Calculated properties

antiparallel bilayer of GaSe-type InTe with its upper layer shifted 7/12 of the cell's long diagonal from AbbA AccA stacking, sites lettered from the bottom, anions in capitals, AbbA BaaB is at 1/3 | r2SCAN+rVV10 (remark: not checked against measurements) | energy relative to AbbA BaaB stacking: 12.76 meV per unit cell | interlayer spacing between the facing atomic planes: 3.456 Å
bilayer of GaSe-type GaInS2 (S-Ga-In-S from the bottom) on GaSe in AbbA CbbC stacking, atomic planes listed from the bottom, A/B/C for anions, layers strained to share one in-plane unit cell | DFT-LDA (remark: not checked against measurements) | energy relative to AbbA BaaB stacking: -1.43 meV per unit cell | interlayer spacing between the facing atomic planes: 2.966 Å | electrostatic potential step (vacuum above minus below): -397.4 mV | interlayer shear mode of rigid layers: 16.6 cm-1 | interlayer breathing mode of rigid layers: 25.1 cm-1
a bilayer of GaSe-type In2SeTe (Se-In-In-Te from the bottom) in AbbA AccA stacking, sites lettered from the bottom, anions in capitals | r2SCAN+rVV10 (remark: not checked against measurements) | energy relative to AbbA BaaB stacking: 90.76 meV per unit cell | interlayer spacing between the facing atomic planes: 4.050 Å | electrostatic potential step (vacuum above minus below): 580.1 mV